Compound	Symmetry	System	Functional	Remark	Result
Ga3Al2P4Sb	Imm2	neutral Ga-on-Al antisite (next to 2 P and 2 Sb), 50-atom cell, from the pure elements	PET-MAD-S 1.6 (machine-learned potential)	-	formation energy 0.2 eV
O3W	P-421m	Ir_W, on 1 of 8 sublattice sites	PBEsol	doubtful: the moment doesn't fit the electron count, so bands are partly filled on this k-mesh	net spin moment of the cell 2.333 μB; largest spin moment on one atom 0.738 μB
In2Ga7BN10	P1	-	PET-OMat-S (machine-learned potential)	-	volume 12 Å³/atom
IrLa3Pt2	C2/m	(100) surface plane, film thickness 20.6 Å	r²SCAN	-	mean distance to the nearest neighbour 2.882 Å; distance between the film's outermost nuclei 19.05 Å; shortest distance between two atoms 2.820 Å
Ag2S2SeSn	Cmc21	-	PET-OMAD-S (machine-learned potential)	-	bulk modulus 54 GPa
VGe3O8	Immm	-	r²SCAN	-	magnetic moment 0.1 μB/atom
InNb2Ru3	P4/mmm	(110) surface plane, film thickness 6.7 Å	BEEF-vdW	doubtful: it includes the strain energy of another functional's geometry	surface energy 1.8 J/m2
FeSSe	P213	(001) surface plane, film thickness 11.0 Å	r²SCAN	-	calculated band gap 1.0 eV
As4Ga6PSb	Pmm2	neutral Sb_Ga (site 3 of 6), cell size N_atoms = 24	HSE06	-	calculated widest gap near the Fermi level 0.243 eV; calculated gap between filled and empty levels 0.000 eV
Sc2Pd2Ag	P4/mbm	(100) surface, 11.0 Å film	SOGGA	-	work function 3.6 eV
CdCsN3O6	R3	-	DD-r²SCANH	-	calculated widest gap near the Fermi level 6.508 eV; calculated gap between filled and empty levels 6.508 eV
AlIn4N6Sc	C2	neutral V_In (site 3 of 4), 36-atom supercell, elemental reference states	SevenNet-0+D3(BJ) (machine-learned potential)	-	formation energy 6.5 eV
RuIr2Cu2Al4	I-4m2	(100) surface, 6.1 Å film	PBEsol	-	density of states within about 0.2 eV of the Fermi level 0.597 states/eV per atom
AuCuF6	P21/c	(110) surface plane, film thickness 8.6 Å	PBEsol	-	surface energy 0.5 J/m2
Cr6PtRh5	Immm	(001) surface plane, film thickness 5.6 Å	LDA	doubtful: the cells may be in different spin or electronic states, so their differences needn't come from the stated change	magnetic moment 0.5 μB/atom
Cs2Se2SnTe2Zn	C2	-	RS-DDH	-	calculated band gap 2.6 eV
beta-InSe	-	Be_Se, on 1 of 16 sublattice sites	r²SCAN+D3(BJ)-ATM	doubtful	net spin moment of the cell 0.188 μB; largest spin moment on one atom 0.048 μB
ErOs2Si2	I4/mmm	-	SCAN+rVV10	-	calculated band gap 0.0 eV
AlAs3Ga2	C2	(100) surface plane, film thickness 6.0 Å	HSE06	-	calculated smallest direct gap 0.870 eV
Ge7V10	P-31m	In_Ge (12-fold site), on 1 of 14 sublattice sites	HSE06	doubtful: this method may have relaxed the cell to another structure than the given one	density of states within about 0.4 eV of the Fermi level 0.450 states/eV per atom
CuMg5	P-62m	(10-10) surface plane, film thickness 4.6 Å	LDA	doubtful: it includes the strain energy of another functional's geometry	surface energy 0.9 J/m2
AlPt	-	(110) thin film, roughly 9 Å in thickness, outermost Al sites occupied by Si	optB88-vdW	-	work function 5.1 eV
Ni3Rh2	R-3m	(10-11) surface plane, film thickness 4.5 Å	r²SCAN	doubtful	magnetic moment 1.0 μB/atom
BeCr4Ru8Sn3	Pm-3m	-	PBEsol	not the ground state	transverse speed of sound in a polycrystal 3.142 km/s; elastic Debye temperature 436.1 K
Au7Bi	Fm-3m	Sb_Bi, on 1 of 4 sublattice sites	OFR2	-	density of states within about 0.4 eV of the Fermi level 0.330 states/eV per atom
GdB4	P4/mbm	N substituting for B (site 3 of 3), 1 in 32	PBEsol	-	lattice constant a 7.081 Å; lattice constant c 3.996 Å; mean distance from the doped site to its 5 nearest neighbours 1.785 Å; change in volume per atom -0.666 %
Ag6Au5Cu	Immm	-	r²SCAN	-	formation energy 0.0 eV/atom
CdInPS	R3m	(11-20) surface, 6.2 Å film	r²SCAN	-	surface energy 0.6 J/m2
Pd2CuAl4	P4/mmm	Ga substituting for Al, 1 in 16	r²SCAN	-	density of states within about 0.4 eV of the Fermi level 0.285 states/eV per atom
HfN7Zr6	I4/mmm	C_N (site 1 of 4), 7.14% C doping	r²SCAN	-	density of states within about 0.4 eV of the Fermi level 0.303 states/eV per atom
Heusler AlNbRu2	-	Ga_Al, on 1 of 8 sublattice sites	PBEsol	-	density of states within about 0.4 eV of the Fermi level 0.117 states/eV per atom
Hf2Se3Te3V	Cm	freestanding sheet, 1 ML	HSE06+D3(BJ)	-	magnetic moment 0.2 μB/atom